* BiNa<sub>2</sub>Cs (P-3m1): HSE06 hybrid DFT theoretical band gap 0.4 eV